{"formula": "gaseous AlBr2(SMe2)", "case": "name: dibromo(dimethyl sulfide)aluminium", "xc": "ωB97M-V//ωB97X-D3(BJ)", "remark": "not checked against measurements", "electron affinity E(optimized neutral) − E(optimized anion) [eV]": 1.97}
{"formula": "gaseous InMe3(thf)", "case": "name: trimethyl(tetrahydrofuran)indium", "xc": "B2GP-PLYP-D3(BJ)//ωB97X-D3(BJ)", "remark": "not checked against measurements; the ion is at best metastable; a dipole-bound anion wouldn't show in this basis", "AEA (anion consists of loosely bound fragments) [eV]": -0.18}
{"formula": "gaseous nBu", "case": "name: butyl radical", "xc": "PBE0-D3(BJ)//ωB97X-D3(BJ)", "remark": "this method's mean absolute error is over its lab check's limit; the ion is at best metastable", "electron affinity E(optimized neutral) − E(optimized anion) [eV]": -0.16}
{"formula": "gaseous CrCl", "case": "name: chromium monochloride", "xc": "CCSD(T)//ωB97X-D3(BJ)", "remark": "not checked against measurements; a ground state's spin is unsure", "electron affinity E(optimized neutral) − E(optimized anion) [eV]": 1.12, "VDE of the anion [eV]": 1.34}
{"formula": "gaseous HfCpCl2", "case": "name: dichloro(cyclopentadienyl)hafnium", "xc": "r2SCAN-D4//ωB97X-D3(BJ)", "remark": "not checked against measurements; a ground state's spin is unsure", "electron affinity E(optimized neutral) − E(optimized anion) [eV]": 0.66, "VDE of the anion [eV]": 0.79}
{"formula": "gaseous Si(nPr)F2", "case": "name: difluoro(propyl)silicon", "xc": "ωB97M-V//ωB97X-D3(BJ)", "electron affinity E(optimized neutral) − E(optimized anion) [eV]": 1.76}
{"formula": "gaseous ZrCl3(thf)", "case": "name: trichloro(tetrahydrofuran)zirconium", "xc": "ωB97M-V//ωB97X-D3(BJ)", "remark": "not checked against measurements; a ground state's spin is unsure; spin-contaminated", "electron affinity E(optimized neutral) − E(optimized anion) [eV]": 0.70}
{"formula": "gaseous SnMe3(OMe)", "case": "name: methoxotrimethyltin", "xc": "B2GP-PLYP-D3(BJ)//ωB97X-D3(BJ)", "remark": "not checked against measurements; the ion is at best metastable", "electron affinity E(optimized neutral) − E(optimized anion) [eV]": -0.38, "VDE of the anion [eV]": 1.24}
{"formula": "gaseous SnMe3(NMe2)", "case": "name: (dimethylamido)trimethyltin", "xc": "ωB97M-V//ωB97X-D3(BJ)", "remark": "not checked against measurements; the ion is at best metastable", "electron affinity E(optimized neutral) − E(optimized anion) [eV]": -0.49, "VDE of the anion [eV]": 0.99}
{"formula": "gaseous BH(NEt2)", "case": "name: (diethylamido)hydridoboron", "xc": "r2SCAN-D4//ωB97X-D3(BJ)", "remark": "not checked against measurements; the ion is at best metastable", "electron affinity E(optimized neutral) − E(optimized anion) [eV]": -0.23, "VDE of the anion [eV]": 0.01}
{"formula": "gaseous GaMe3", "case": "name: trimethylgallium (TMGa)", "xc": "PBE0-D3(BJ)//ωB97X-D3(BJ)", "remark": "not checked against measurements; the ion is at best metastable", "electron affinity E(optimized neutral) − E(optimized anion) [eV]": -0.13, "VDE of the anion [eV]": 0.63}
{"formula": "gaseous MoCpH(CO)", "case": "name: carbonyl(cyclopentadienyl)hydridomolybdenum", "xc": "PBE0-D3(BJ)//ωB97X-D3(BJ)", "remark": "not checked against measurements; a ground state's spin is unsure", "electron affinity E(optimized neutral) − E(optimized anion) [eV]": 1.35, "VDE of the anion [eV]": 1.68}
{"formula": "gaseous CHFCl2", "case": "name: dichlorofluoromethane", "xc": "CCSD(T)//ωB97X-D3(BJ)", "remark": "not checked against measurements", "AEA (anion consists of loosely bound fragments) [eV]": 0.70}
{"formula": "gaseous BCl3(PMe3)", "case": "name: trichloro(trimethylphosphine)boron", "xc": "B2GP-PLYP-D3(BJ)//ωB97X-D3(BJ)", "remark": "not checked against measurements; the ion is at best metastable; a dipole-bound anion wouldn't show in this basis", "AEA (anion consists of loosely bound fragments) [eV]": -0.61}
{"formula": "gaseous Ge(NHMe)(NEtMe)", "case": "name: (ethylmethylamido)(methylamido)germanium", "xc": "r2SCAN-D4//ωB97X-D3(BJ)", "remark": "not checked against measurements; the ion is at best metastable", "electron affinity E(optimized neutral) − E(optimized anion) [eV]": -0.04, "VDE of the anion [eV]": 0.47}
{"formula": "gaseous AlMe2(NH2)", "case": "name: amidodimethylaluminium", "xc": "r2SCAN-D4//ωB97X-D3(BJ)", "remark": "not checked against measurements; more diffuse functions might bind the anion more; the ion is at best metastable", "electron affinity E(optimized neutral) − E(optimized anion) [eV]": -0.18, "VDE of the anion [eV]": 0.35}
{"formula": "gaseous ScCl(OEt)", "case": "name: chloro(ethoxo)scandium", "xc": "ωB97M-V//ωB97X-D3(BJ)", "remark": "not checked against measurements", "electron affinity E(optimized neutral) − E(optimized anion) [eV]": 1.01}
{"formula": "gaseous BBr2(PMe3)", "case": "name: dibromo(trimethylphosphine)boron", "xc": "ωB97M-V//ωB97X-D3(BJ)", "remark": "not checked against measurements", "electron affinity E(optimized neutral) − E(optimized anion) [eV]": 0.46}
{"formula": "gaseous C2F5CN", "case": "name: pentafluoropropionitrile", "xc": "ωB97M-V//ωB97X-D3(BJ)", "remark": "not checked against measurements", "AEA to a markedly elongated anion structure [eV]": 0.43, "vertical detachment energy of the anion (strongly elongated geometry) [eV]": 3.07}